DFT results

interstitial oxygen near the 4H-SiC(11-20)/SiO2 interface, 1.0 Å from interface 2 in a-SiO2, bonded to 2 Si for q = +2 and to 2 Si for q = -2 / DFT-r2SCAN (remark: one site in one model; a metastable level in HSE06; its rebonding leaves an atom further out short of a bond; the same calculation in HSE06 missed its lab check) / ε(0/-1) − E_VBM, 4H-SiC 2.47 eV / ε(-1/-2) − E_VBM, 4H-SiC 1.45 eV